Simulation summary

r2SCAN, of the electrons alone run on Bi2AcO4Cl [P4/mmm] finished: index of refraction (n) = 2.281, Δn = 0.202
r2SCAN, of the electrons alone run on MgB2O4 [Ama2] finished: index of refraction (n) = 1.697, Δn = 0.010; vs lab value: MgB2O4 (phase not stated): refractive index = 1.605 (at 589 nm, least principal value)
r2SCAN, of the electrons alone run on Li2MgGeO4 [Pc] finished: index of refraction (n) = 1.670, Δn = 0.017
r2SCAN, of the electrons alone, at long wavelengths run on ordered Sr0.5Ca0.5Cu2S2 [P-3m1] finished: index of refraction (n) = 2.732, Δn = 0.058
PBE+U+D3, of the electrons alone, at long wavelengths run on InVCl3 [P6_3/mmc] finished: index of refraction (n) = 2.042, Δn = 0.016
HSE06, of the electrons alone, at long wavelengths run on BeB2O4 [Cc] finished: index of refraction (n) = 1.699, Δn = 0.006
r2SCAN, of the electrons alone, at long wavelengths run on La4O4Te3I4 [P2] finished: index of refraction (n) = 2.261, Δn = 0.451
r2SCAN, of the electrons alone run on LiCN [P6_3mc] finished: index of refraction (n) = 1.476, Δn = 0.120
HSE06, of the electrons alone, at long wavelengths run on cubic K2SiF6 [Fm-3m] finished: index of refraction (n) = 1.337, Δn = 0.000; vs lab value: refractive index = 1.34 (hieratite, at 589 nm)